Simulation summary

formula & case & functional & remark & result \\
\hline
gaseous HfF4(NCMe)⁻ & doublet, anion of: (acetonitrile)tetrafluorohafnium & ωB97X-D3(BJ) & - & ZPE correction 1.435 eV \\
gaseous CFBr2 & name: dibromofluoromethyl radical & ωB97X-D3(BJ) & - & ZPE correction 0.212 eV \\
gaseous In(OSiH3)⁻ & doublet, anion of: (siloxo)indium & ωB97X-D3(BJ) & - & ZPE correction 0.761 eV; lowest vibrational frequency in the harmonic approximation 54 cm-1; highest harmonic frequency ω$_{max}$ 2152 cm-1 \\
gaseous Zr(MeCp)Me(OMe)⁻ & singlet, anion of: methoxo(methyl)(methylcyclopentadienyl)zirconium & ωB97X-D3(BJ) & - & ZPE correction 5.027 eV \\
gaseous HMe-amd & name: N,N'-dimethylacetamidine & ωB97X-D3(BJ) & - & ZPE correction 3.885 eV \\
gaseous Al(O2CH)⁺ & doublet, cation of: (formato)aluminium & ωB97X-D3(BJ) & - & ZPE correction 0.665 eV; lowest vibrational frequency in the harmonic approximation 337 cm-1; highest harmonic frequency ω$_{max}$ 3180 cm-1 \\
gaseous BrF3⁻ & doublet, anion of: bromine trifluoride & ωB97X-D3(BJ) & - & ZPE correction 0.114 eV \\
gaseous Ni(EtCp)H⁻ & doublet, anion of: (ethylcyclopentadienyl)hydridonickel & ωB97X-D3(BJ) & - & ZPE correction 3.907 eV \\
gaseous Mg(OH)(OtBu)⁺ & doublet, cation of: (tert-butoxo)(hydroxo)magnesium & ωB97X-D3(BJ) & - & ZPE correction 3.714 eV \\
gaseous HfCl4⁺ & doublet, cation of: hafnium tetrachloride & ωB97X-D3(BJ) & - & ZPE correction 0.127 eV; lowest vibrational frequency in the harmonic approximation 54 cm-1; highest harmonic frequency ω$_{max}$ 452 cm-1 \\
gaseous TiCp(NMe2)⁺ & doublet, rearranged, cation of: (cyclopentadienyl)(dimethylamido)titanium & ωB97X-D3(BJ) & - & ZPE correction 4.560 eV \\
gaseous Ir(O2CH) & name: (formato)iridium & ωB97X-D3(BJ) & a ground state's spin is unsure & ZPE correction 0.632 eV; lowest vibrational frequency in the harmonic approximation 164 cm-1; highest harmonic frequency ω$_{max}$ 3108 cm-1 \\
gaseous Mo(NtBu)Cl & name: (tert-butylimido)chloromolybdenum & ωB97X-D3(BJ) & - & ZPE correction 3.487 eV \\
gaseous Ru(CNMe)⁻ & doublet, anion of: (methyl isocyanide)ruthenium & ωB97X-D3(BJ) & - & ZPE correction 1.259 eV; lowest vibrational frequency in the harmonic approximation 74 cm-1; highest harmonic frequency ω$_{max}$ 3066 cm-1 \\
gaseous Y(OH) & name: hydroxoyttrium & ωB97X-D3(BJ) & - & ZPE correction 0.330 eV \\
gaseous GeHBr3⁺ & doublet, cation of: tribromogermane & ωB97X-D3(BJ) & - & ZPE correction 0.298 eV; lowest vibrational frequency in the harmonic approximation 82 cm-1; highest harmonic frequency ω$_{max}$ 2281 cm-1 \\
gaseous tBuCl⁺ & doublet, cation of: tert-butyl chloride & ωB97X-D3(BJ) & the ion is at best metastable & ZPE correction 3.275 eV \\
gaseous AlMe(OSiH3) & name: methyl(siloxo)aluminium & ωB97X-D3(BJ) & - & ZPE correction 1.769 eV \\
gaseous Zn(Me-amd)⁺ & singlet, cation of: (N,N'-dimethylacetamidinato)zinc & ωB97X-D3(BJ) & - & ZPE correction 3.603 eV \\
gaseous RuCl(CO)4⁺ & singlet, cation of: tetracarbonylchlororuthenium & ωB97X-D3(BJ) & - & ZPE correction 0.977 eV \\
gaseous MoBr2(CO)4⁻ & doublet, anion of: dibromotetracarbonylmolybdenum & ωB97X-D3(BJ) & - & ZPE correction 0.931 eV \\
gaseous Si(NMe2)2(OEt) & name: bis(dimethylamido)(ethoxo)silicon & ωB97X-D3(BJ) & - & ZPE correction 6.481 eV \\
gaseous MoH2Cl2 & name: dichlorodihydridomolybdenum & ωB97X-D3(BJ) & - & ZPE correction 0.413 eV; lowest vibrational frequency in the harmonic approximation 96 cm-1; highest harmonic frequency ω$_{max}$ 2033 cm-1 \\
gaseous Ir(O2CH)2⁺ & triplet, cation of: bis(formato)iridium & ωB97X-D3(BJ) & - & ZPE correction 1.346 eV \\